Ga2La in P6/mmm | DFT (r2SCAN) | bulk modulus K 73 GPa
Rh2Pd2Pt in Cmcm | DFT (r2SCAN) | bulk modulus K 233 GPa
LuRu2Si2 in I4/mmm | DFT (r2SCAN) | bulk modulus K 171 GPa
Cl2Hg3Se2 in I2_13 | r2SCAN+rVV10 | bulk modulus K 28 GPa
Ni3Sc2Zn in P6_3/mmc | DFT (r2SCAN) | bulk modulus K 137 GPa
O12Rb2TeW3 in P31c | DFT (r2SCAN) | bulk modulus K 58 GPa
Ge2La6S14Zn in P3 | DFT (r2SCAN) | bulk modulus K 63 GPa
AgSn2Te4 in R-3m | r2SCAN+rVV10 | bulk modulus K 37 GPa
CrLa3O6S3W in P6_3/m | DFT (r2SCAN) | bulk modulus K 110 GPa
Ag2BaMg4Zn in R-3m | DFT (r2SCAN) | bulk modulus K 37 GPa
CuIn5Sr in P4/mmm | DFT (r2SCAN) | bulk modulus K 47 GPa
YRhIrGe2 in I-4m2 | DFT (r2SCAN) | bulk modulus K 156 GPa